Simulation summary

Calculations on the short-circuited Mo(110)/Pca2_1-ZrO2(001)/Mo(110) heterostructure (8 cation planes thick, bcc Mo strained to fit the film, abrupt single-domain model, polarization counted from cubic fluorite, with 1/2 O added for each outermost cation at its top interface, polarized away from the top interface) with TASK on r²SCAN+rVV10 geometries (remark: the same calculation in HSE06 missed its lab check) yield an electron SBH at the interface on the tail side of the polarization vector of 1.55 eV, an electron barrier Φe at the interface with positive bound polarization charge of 1.75 eV, a p-type SBH (polarization away from the interface) of 3.56 eV and an EF − EV at the interface that the polarisation points towards of 3.36 eV.
Calculations on the short-circuited W(110)/Pca2_1-Hf0.5Zr0.5O2(001)/W(110) heterostructure (8 cation planes thick, ordered alloy, at +2% biaxial strain, bcc W strained to fit the film, abrupt single-domain model, polarization counted from cubic fluorite) with PBEsol with a finer k-mesh on r²SCAN+rVV10 geometries (remark: the same calculation in HSE06 missed its lab check) yield an electron barrier Φe at the interface with positive bound polarization charge of 1.78 eV.
Calculations on ferroelectric orthorhombic (Pca2_1) Hf0.5Zr0.5O2(111) sandwiched between short-circuited Pt(111) electrodes (6 cation planes thick, ordered alloy, fcc Pt strained to fit the film, abrupt single-domain model, polarization counted from cubic fluorite, with Nb in place of all the outermost cations and 1/2 O added for each outermost cation at its top interface, polarized away from the top interface) with LDA on r²SCAN+rVV10 geometries (remark: the same calculation in HSE06 missed its lab check; an electrode reconstructed) yield an electron SBH at the interface on the tail side of the polarization vector of 1.68 eV, an electron barrier Φe at the interface with positive bound polarization charge of 2.06 eV, a p-type SBH (polarization away from the interface) of 2.26 eV and an EF − EV at the interface that the polarisation points towards of 1.87 eV.
Calculations on the short-circuited Ru(0001)/Pca2_1-HfO2(111)/Ru(0001) heterostructure (6 cation planes thick, hcp Ru strained to fit the film, abrupt single-domain model, polarization counted from cubic fluorite, with 1/2 O removed and 1/2 N added for each outermost cation at its top interface, polarized away from the top interface) with RPBE on r²SCAN+rVV10 geometries (remark: the same calculation in HSE06 missed its lab check) yield an electron SBH at the interface on the tail side of the polarization vector of 1.88 eV, an electron barrier Φe at the interface with positive bound polarization charge of 2.16 eV, a p-type SBH (polarization away from the interface) of 2.67 eV and an EF − EV at the interface that the polarisation points towards of 2.39 eV.